First-principles data

When ordered Si<sub>0.5</sub>Ge<sub>0.5</sub> (space group P6<sub>3</sub>/mmc) is calculated with r2SCAN (remark: doubtful: it includes the strain energy of another functional's geometry), the relative energy E<sub>rel</sub> (reference: Pm structure) is 448.0 meV atom⁻¹.